DFT results

According to WC, NaLiCu2Se2 [P4mm] has a polycrystalline shear modulus in the Voigt-Reuss-Hill approximation of 20.08 GPa, a VRH Young's modulus of 51.90 GPa, a C11 of 99.17 GPa, a C12 of 10.04 GPa and a C13 of 29.36 GPa.
According to MACE-MPA-0 (machine-learned potential), tetragonal K2Ca2AsBi [P4mm] (in the K2Ca2AsSb lattice) has a polycrystalline shear modulus in the Voigt-Reuss-Hill approximation of 12.80 GPa, a VRH Young's modulus of 33.10 GPa, a C11 of 48.84 GPa, a C12 of 12.11 GPa, a C13 of 19.15 GPa and a C33 of 41.01 GPa.
According to MACE-MPA-0 (machine-learned potential), PbS2O5 [P21/c] (remark: doubtful: it relaxed to a cell whose proportions differ from the given one's by over 8%) has a polycrystalline shear modulus in the Voigt-Reuss-Hill approximation of 8.13 GPa, a VRH Young's modulus of 19.15 GPa, a Voigt-Reuss-Hill Poisson ratio ν_VRH of 0.177, an isotropic aggregate V_P of 2.273 km/s, an isotropic aggregate V_S of 1.424 km/s and a Debye temperature from elastic constants of 177.6 K.
At the PET-OMat-S (machine-learned potential) level, CsCl-type LiPb shows a polycrystalline shear modulus in the Voigt-Reuss-Hill approximation of 18.70 GPa, a VRH Young's modulus of 47.27 GPa, a C11 of 65.32 GPa, a C12 of 17.37 GPa, a C44 of 15.82 GPa and a Voigt-Reuss-Hill Poisson ratio ν_VRH of 0.264.
At the MACE-MPA-0 (machine-learned potential) level, monoclinic Mg3CdO4 [Cm] shows a polycrystalline shear modulus in the Voigt-Reuss-Hill approximation of 38.91 GPa, a VRH Young's modulus of 104.2 GPa, a Voigt-Reuss-Hill Poisson ratio ν_VRH of 0.340, an isotropic aggregate V_P of 6.232 km/s, an isotropic aggregate V_S of 3.070 km/s and a Debye temperature from elastic constants of 441.8 K.
According to PET-OMAD-S (machine-learned potential), Sc3Ga2N5 [C2/m] has a polycrystalline shear modulus in the Voigt-Reuss-Hill approximation of 130.8 GPa and a VRH Young's modulus of 325.1 GPa.
According to SevenNet-0 (machine-learned potential), LiCuSi [P-62m] has a polycrystalline shear modulus in the Voigt-Reuss-Hill approximation of 24.66 GPa, a VRH Young's modulus of 67.26 GPa, a C11 of 122.3 GPa, a C12 of 90.19 GPa, a C13 of 58.60 GPa and a C33 of 99.13 GPa.
According to PET-OMat-S (machine-learned potential), orthorhombic RuCoNiSi6 [Imm2] has a polycrystalline shear modulus in the Voigt-Reuss-Hill approximation of 43.38 GPa, a VRH Young's modulus of 119.6 GPa, a Voigt-Reuss-Hill Poisson ratio ν_VRH of 0.378, an isotropic aggregate V_P of 6.543 km/s, an isotropic aggregate V_S of 2.897 km/s and a Debye temperature from elastic constants of 405.6 K.
According to SevenNet-l3i5 (machine-learned potential), ScLuBiAlO6 [R3] has a polycrystalline shear modulus in the Voigt-Reuss-Hill approximation of 65.02 GPa, a VRH Young's modulus of 169.5 GPa, a C11 of 269.5 GPa, a C12 of 136.3 GPa, a C13 of 87.51 GPa and a C33 of 178.6 GPa.
According to SevenNet-l3i5 (machine-learned potential), monoclinic ScInSi2O7 [C2] has a polycrystalline shear modulus in the Voigt-Reuss-Hill approximation of 63.93 GPa, a VRH Young's modulus of 168.3 GPa, a Voigt-Reuss-Hill Poisson ratio ν_VRH of 0.316, an isotropic aggregate V_P of 7.640 km/s, an isotropic aggregate V_S of 3.959 km/s and a Debye temperature from elastic constants of 574.1 K.
At the GFN1-xTB (tight binding) level, tetragonal InAlP2 [P-4m2] shows a polycrystalline shear modulus in the Voigt-Reuss-Hill approximation of 28.78 GPa, a VRH Young's modulus of 75.88 GPa, a C11 of 116.1 GPa, a C12 of 39.90 GPa, a C13 of 56.08 GPa and a C33 of 90.25 GPa.
According to CHGNet 0.3.0 (machine-learned potential), tetragonal HfWO4 [I-4m2] (remark: doubtful: it relaxed to a cell whose proportions differ from the given one's by over 8%) has a polycrystalline shear modulus in the Voigt-Reuss-Hill approximation of 30.77 GPa, a VRH Young's modulus of 85.86 GPa, a C11 of 230.5 GPa, a C12 of 114.2 GPa, a C13 of 102.5 GPa and a C33 of 158.9 GPa.
At the PBE level, SrGa3 [Pm-3m] shows a polycrystalline shear modulus in the Voigt-Reuss-Hill approximation of 26.55 GPa, a VRH Young's modulus of 64.53 GPa, a C11 of 66.28 GPa, a C12 of 23.53 GPa, a C44 of 30.69 GPa and a Voigt-Reuss-Hill Poisson ratio ν_VRH of 0.215.
According to SevenNet-0 (machine-learned potential), monoclinic Hf2TaTiSi4 [Pm] has a polycrystalline shear modulus in the Voigt-Reuss-Hill approximation of 61.75 GPa and a VRH Young's modulus of 163.8 GPa.
At the MACE-MPA-0 (machine-learned potential) level, cubic iron [Fm-3m] shows a polycrystalline shear modulus in the Voigt-Reuss-Hill approximation of 75.63 GPa, a VRH Young's modulus of 162.5 GPa, a C11 of 113.9 GPa, a C12 of 38.39 GPa, a C44 of 120.0 GPa and a Voigt-Reuss-Hill Poisson ratio ν_VRH of 0.074. Experiment gives Fe (Im-3m) a shear modulus of 81.6 GPa (293 K). Experiment gives Fe (bcc, Im-3m) a Poisson's ratio of 0.293. Experiment gives Fe (α, bcc, Im-3m) a Young's modulus of 207 GPa (298 K).
According to GFN1-xTB (tight binding), PbSi5N8 [R-3m] has a polycrystalline shear modulus in the Voigt-Reuss-Hill approximation of 157.1 GPa, a VRH Young's modulus of 377.1 GPa, a C11 of 422.1 GPa, a C12 of 97.28 GPa and a C13 of 106.4 GPa.
According to MACE-MPA-0 (machine-learned potential), Cu3In2GaO6 [P-3m1] has a polycrystalline shear modulus in the Voigt-Reuss-Hill approximation of 39.64 GPa, a VRH Young's modulus of 107.4 GPa, a C11 of 167.2 GPa, a C12 of 80.59 GPa, a C13 of 84.01 GPa and a C33 of 315.8 GPa.
According to PET-OMat-S (machine-learned potential), SnHf5N8 [F-43m] has a polycrystalline shear modulus in the Voigt-Reuss-Hill approximation of 85.58 GPa, a VRH Young's modulus of 224.4 GPa, a C11 of 276.6 GPa, a C12 of 158.9 GPa, a C44 of 110.0 GPa and a Voigt-Reuss-Hill Poisson ratio ν_VRH of 0.311.
According to PET-OMAD-S (machine-learned potential), trigonal TlAu3NI [P3m1] has a polycrystalline shear modulus in the Voigt-Reuss-Hill approximation of 6.60 GPa, a VRH Young's modulus of 18.22 GPa, a C11 of 53.11 GPa, a C12 of 41.61 GPa, a C13 of 14.30 GPa and a C33 of 22.73 GPa.
According to GFN1-xTB (tight binding), hexagonal B4N3P [P-6m2] (remark: doubtful: it relaxed to a cell whose proportions differ from the given one's by over 8%) has a polycrystalline shear modulus in the Voigt-Reuss-Hill approximation of 46.02 GPa, a VRH Young's modulus of 122.3 GPa, a C11 of 604.0 GPa, a C12 of 339.0 GPa, a C13 of 9.30 GPa and a C33 of 22.47 GPa.
According to PBEsol, RbSn2AsBr2 [P-6m2] has a polycrystalline shear modulus in the Voigt-Reuss-Hill approximation of 12.65 GPa, a VRH Young's modulus of 33.42 GPa, a C11 of 38.80 GPa, a C12 of 23.03 GPa, a C13 of 25.53 GPa and a C33 of 62.24 GPa.
According to MACE-MPA-0 (machine-learned potential), tetragonal BaTaPO2 [P4/mmm] has a polycrystalline shear modulus in the Voigt-Reuss-Hill approximation of 61.20 GPa, a VRH Young's modulus of 156.6 GPa, a C11 of 218.3 GPa, a C12 of 113.5 GPa, a C13 of 40.22 GPa and a C33 of 245.2 GPa.
At the LDA level, orthorhombic HfZr3O8 [C222] shows a polycrystalline shear modulus in the Voigt-Reuss-Hill approximation of 39.53 GPa, a VRH Young's modulus of 111.2 GPa, a Voigt-Reuss-Hill Poisson ratio ν_VRH of 0.406, an isotropic aggregate V_P of 6.566 km/s and an isotropic aggregate V_S of 2.611 km/s.
According to MACE-MPA-0 (machine-learned potential), monoclinic InAl2As3 [Cm] has a polycrystalline shear modulus in the Voigt-Reuss-Hill approximation of 29.35 GPa, a VRH Young's modulus of 77.02 GPa, a Voigt-Reuss-Hill Poisson ratio ν_VRH of 0.312, a Vickers hardness predicted by an empirical model of 4.431 GPa, an isotropic aggregate V_P of 4.999 km/s and an isotropic aggregate V_S of 2.612 km/s.